Calculated properties

| Compound | Symmetry | Case | Method | Remark | Result |
|---|---|---|---|---|---|
| attack of the HO₂⁻ anion on the Si-N bond of the silicon nitride model cluster Si(NH₂)F₂-N(SiH₃)₂ in aqueous solution, cleaving it with the O-O bond of the anion preserved | - | 3 added explicit waters, c(etchant) = 1 mol/L, along the associative path | ωB97M-V/SMD//B3LYP-D4 | this method missed its lab check | Gibbs energy change from the isolated reactants to the fifth transition state (H transfer) at 25 °C -14.9 kJ mol⁻¹; Gibbs free energy of the fifth intermediate (adduct) relative to the separated reactants at 25 °C -18.2 kJ mol⁻¹; Gibbs energy ΔG of transition state 6 (silicon–nitrogen bond cleavage) at 25 °C referenced to the reactants at infinite separation -8.9 kJ mol⁻¹; Gibbs free energy of the product complex relative to the separated reactants at 25 °C -75.3 kJ mol⁻¹ |
| beta-trisilicon tetranitride | - | Taᵢ, total magnetic moment 0 μB for q = -1 and 1 μB for q = -2, metastable configuration at q = -1 | HSE06 | one charge is never the lowest (negative U); a lower electronic state was found; the same atoms are lower as another defect; such energies were too low in their lab check | vertical emission energy for recombination of a conduction band electron with the defect in charge state -1 1.25 eV; vertical defect-to-conduction-band transition energy, initial charge -2 2.36 eV; vertical emission energy for radiative capture of a hole by the defect in charge state -2 3.40 eV; vertical photoionization energy for hole emission from charge state -1 4.52 eV |
| rutile SnO2 | P42/mnm | Y on Sn's site, charge +1, spin 1, about C2v symmetry, nucleus: Sn with 6 O at 2.04 to 2.08 Å, 4.76 Å from the atom with the most spin, mean of 4 alike | DD-PBE0 on HSE06 geometries | - | Voronoi atomic spin population ρ 0.000 electrons |
| α-cristobalite SiO₂(101) surface with 4.9 single silanol groups per nm² | - | loss peak (mostly the O-H stretch of weakly hydrogen-bonded OH bonded to Si) in the infrared difference spectrum (after less before, reacting groups only, field normal to the surface, 20 cm-1 line width) of the step Ga-O-H* + HfCl4 → Ga-O-HfCl3* + HCl (earlier: GaMe3 binds at O-H and loses Me as CH4, then H2O replaces the grafted group's Me with OH, releasing CH4 (twice)), A_cell = 1.6 nm² | r²SCAN+rVV10 | such values missed their lab check in r2SCAN+rVV10; the product may have lower forms | band position (harmonic approximation) 3770 cm⁻¹ |
| amorphous InGaZnO_x (In/Ga/Zn molar ratio 1/3/2) | - | Ga atom (with a share of the trapped electrons; neighbours O at 1.88, 1.91, 2.03 and 2.16 Å; nearest metal Ga at 2.44 Å; 1.58 Å from the defect) at an O vacancy (charge 0; the missing O was bonded to 1 In and 2 Ga; nearest metals Ga at 1.6 Å, Ga at 1.8 Å, In at 2.5 Å, Ga at 3.0 Å and Zn at 3.2 Å) | r2SCAN | such values missed their lab check; a learned potential made the glass | C_Q(⁷¹Ga) -14.9 MHz; electric-field-gradient (EFG) asymmetry η 0.57 |
| zircon-type hafnium(IV) silicate | - | Sb_Hf, total magnetic moment 1 μB for q = -4 and 0 μB for q = -5 | r2SCAN | one charge is never the lowest (negative U); it has rearranged away from the named sites; an unsure charge correction; such values missed their lab check | structural relaxation energy of the q = -4 state from the atomic positions of the q = -5 state 1.27 eV; Huang–Rhys factor on the q = -4 potential energy surface, starting from the q = -5 structure 37; accepting-mode phonon energy ħΩ for charge state -4, along the -4/-5 configuration coordinate 29 meV; structural relaxation energy of the q = -5 state from the atomic positions of the q = -4 state 1.16 eV; Huang–Rhys factor on the q = -5 potential energy surface, starting from the q = -4 structure 33; accepting-mode phonon energy ħΩ for charge state -5, along the -4/-5 configuration coordinate 28 meV |
| bare Ni(111) | - | ordered monolayer of the sulfonic acid C6H6O3S (R-SO3H → RSO3* + ½ H2, R = phenyl), 4.81 molecules per nm², 2 per cell | optB88-vdW on rev-vdW-DF2 geometries | not checked against measurements | reaction energy per molecule relative to the uncoated surface and gas-phase molecules (negative = favorable) -1.58 eV |
| amorphous In-Ga oxide (In:Ga = 1:1) | - | O atom (bonded to 1 In and 2 Ga; 3.24 Å from the defect) at interstitial H (charge -1; as H on metal; nearest metals Ga at 1.5 Å, In at 2.3 Å, Ga at 3.2 Å, In at 3.3 Å and Ga at 3.3 Å) | r2SCAN | not checked against measurements; a learned potential made the glass; usually not the lowest form at this charge; without the cell's charged background, about 0.2 eV higher per unit of positive charge; with the core hole its sign may differ | initial-state O 1s core-level shift (CLS) from the mean O binding energy in the defect-free film 0.32 eV; initial-state O 1s core-level binding energy shift relative to the same atom in the defect-free structure -0.08 eV |
| an extra Co atom in amorphous WO3 | - | Fermi level at mid-gap | HSE06 on r²SCAN geometries | not checked against measurements; a learned potential made the glass | most stable charge state 2 e |
| amorphous InGaZnO_x (In/Ga/Zn molar ratio 2/1/3) | - | O atom (of a hydroxyl; neighbours Ga at 2.04 Å (which has 5 O), Zn at 2.17 Å (6 O), In at 2.36 Å (5 O); H at 0.972 Å; 0.97 Å from the defect) at interstitial H (charge +1; as a hydroxyl; nearest metals Ga at 2.5 Å, In at 2.5 Å, Ga at 2.8 Å, Zn at 2.9 Å and In at 2.9 Å), 1 eV line broadening, absolute energy scale set by the measured peak of ZnO | r²SCAN with a full core hole | not checked against measurements; a learned potential made the glass | oxygen K-edge photoabsorption cross section at peak 1 of 3 1.08 Mb; cross section at the 2nd of 3 maxima in the O K-edge NEXAFS 1.35 Mb; absolute height of the 3rd of 3 oxygen K-edge absorption peaks 0.67 Mb |
| Ge-Ge bond oxidation by aqueous H₂SO₅ in wet etching of germanium (modeled as a GeH(GeH₃)(OH)-GeH₃ cluster) | - | 3 extra waters included explicitly, relative to the preassociated etchant at 1 M, multistep oxidation path | ωB97M-V/SMD//B3LYP-D4 | this method missed its lab check | ΔGRC relative to isolated reactants (T = 25 °C) 5.4 kJ mol⁻¹; G(first intermediate, adduct) − G(separated reactants) at 25 °C 12.8 kJ mol⁻¹; Gibbs energy ΔG of the 2nd intermediate (addition complex) relative to the infinitely separated reactants at 25 °C 18.8 kJ mol⁻¹; Gibbs free energy of the product complex relative to the separated reactants at 25 °C -379.4 kJ mol⁻¹ |
| Ge(100)-(2×1):Br with one Br per dimer atom | - | etch step (*Ge)2(*GeBr)GeBr + H2O(g) + H2O(g) → (*Ge)2(*GeBr)Ge(OH) + HBr(g) + H2O(g) (H2O replacing Br, with a second H2O as the proton's relay), 1.28 nm² slab model | r²SCAN+rVV10 | the saddle may be that of another motion | zero-point energy correction to the barrier relative to the adsorbed reactant -0.03 eV; change in zero-point energy from the separated reactants to the transition state 0.11 eV |
| orthorhombic (Pca2_1) ZrO₂(001) ferroelectric capacitor with Ti-terminated TiC(111) electrodes at zero bias | - | 8 cation layers thick, TiC (NaCl structure) strained to the film's in-plane lattice, single-domain state, abrupt interfaces, polarization zero at cubic fluorite | RPBE on r²SCAN+rVV10 geometries | the same calculation in HSE06 missed its lab check; the film became distorted at an interface | conduction-band offset from the electrode Fermi level (P away from the interface) 0.47 eV; Φn (P pointing toward the interface) 0.34 eV; Φp (P pointing away from the interface) 3.47 eV; hole Schottky barrier height with polarization pointing toward the interface 3.59 eV |
| one Kr atom on free-standing monolayer h-BN with a 13-atom hole (the three rings about one B) whose 9 rim atoms each carry one H | - | - | rev-vdW-DF2 on r²SCAN+rVV10 geometries | r2SCAN+rVV10 missed its lab check on the few such cases measured | E_ads (physisorption, negative = bound) -0.143 eV |
| the aqueous cleavage of the Si-N bond of Si(NH2)3-NH2 (a cluster model of silicon nitride) by OH⁻ | - | 4 further explicit waters, etchant at 1 mol/L, associative path | LC-ωPBE-D3(BJ)/SMD//B3LYP-D4 | this method missed its lab check | ΔGRC relative to isolated reactants (T = 25 °C) 26.0 kJ mol⁻¹; free energy of the Si–O bond-forming transition state TS1 relative to the isolated reactants at 25 °C 64.8 kJ mol⁻¹; G(first intermediate, adduct) − G(separated reactants) at 25 °C 42.0 kJ mol⁻¹; Gibbs energy ΔG of the 2nd intermediate (addition complex) relative to the infinitely separated reactants at 25 °C 11.8 kJ mol⁻¹; Gibbs free energy of TS3 (Si-N bond cleavage) relative to the separated reactants at 25 °C 17.3 kJ mol⁻¹; Gibbs free energy of the product complex relative to the separated reactants at 25 °C -43.7 kJ mol⁻¹ |
| indium monoarsenide | - | Coᵢ | HSE06 | a lower state may be missing; a charge may not be stable; unreliable, as a larger cell changes the relaxation energy greatly; this method missed its lab check on levels | lattice relaxation energy for electron capture by the +2 charge state 0.16 eV; average phonon energy ⟨ħω⟩ for electron trapping at a defect of charge +2 21 meV |
| tantalum disilicide | P6₂22, hexagonal | C40 phase, under uniaxial tensile stress along [0001] | RPBE | the same calculation in r2SCAN missed its lab check; in r2SCAN an instability sets in before the peak | ideal tensile strength (ITS, first local maximum in true stress) 33.8 GPa |
| bixbyite yttrium sesquioxide | - | Zn_Y, Y site in a shell of 6 O, mean radius 2.28 Å, charge states 0 and -1 with net moments of 1 μB and 0 μB respectively | HSE06 | the same atoms are lower as another defect; such values missed their lab check | PL FWHM (0 K, electron capture, initial charge 0) 0.55 eV |
| aqueous [WO2(C4H3O5)(OH)]²⁻ | - | distorted octahedral, singlet, ligand bound by 1 alcohol O and 2 carboxyl O; ligand, in any protonation state: L-malate | B3LYP-D4/C-PCM with no outer waters | - | O-H bond distance (most positive H) 0.970 Å; vibrational ZPE 250.4 kJ mol⁻¹; CN_W 6 |
| aluminium nitride | P6₃mc, hexagonal | ordered alloy formed by replacing 1 out of every 8 N atoms with Sb, wurtzite-type, uncharged Al₈N₇Sb cell in space group P3m1, under pure shear stress along [1̄21̄0] on (101̄0), remaining stresses relaxed | r2SCAN | - | length of the most stretched Al–N bond at 17.5% shear strain 2.189 Å; length of the most stretched Al–N bond at 19.2% shear strain 2.267 Å; length of the most stretched Al–N bond at 20.1% shear strain 2.332 Å |
| platinum dialuminide | Fm3̄m, cubic | Be diffusion by exchange with a vacancy, occupying the Al lattice site, associated with a missing Al atom | r2SCAN | this method missed its lab check | activation energy of diffusion at a fixed vacancy concentration 0.93 eV |
| amorphous In-Zn mixed oxide with a molar In-to-Zn ratio of 1:2 | - | O atom (neighbours Zn at 1.91 Å (which has 4 O), Zn at 1.94 Å (4 O), Zn at 1.97 Å (4 O), Zn at 2.01 Å (4 O)), defect-free quenched configuration #2, spectral broadening 1 eV, measured ZnO peak used as the energy calibration standard | LAK with a full core hole on r²SCAN geometries | not checked against measurements; a learned potential made the glass | oxygen K-edge photoabsorption cross section at peak 1 of 2 1.38 Mb; cross section at the 2nd of 2 maxima in the O K-edge NEXAFS 0.49 Mb |
| Zr(MeCp)2 adsorbed on Al-terminated D023-ZrAl3(110) | - | - | optB88-vdW//rev-vdW-DF2 | the same calculation in rev-vdW-DF2 missed its lab check | formation energy, ΔE_form, using solid Zr, CH₄ gas and H₂ gas as references 9.50 eV |
| hydroxylated monoclinic HfO2(001), with 7.6 bridging OH per nm² | - | band of the bend of OH bonded to two Hf (the highest in wavenumber of 3 such; one mode per cell) at the reacting site before the step O-H* + O-HfCl3* → (O)2HfCl2* + HCl (earlier: HfCl4 binds at O-H and loses Cl as HCl; one surface proton had also moved), 1.1 nm² cell | r²SCAN+rVV10 | not checked against measurements | infrared band strength per cell for out-of-plane polarisation 0.0 km/mol |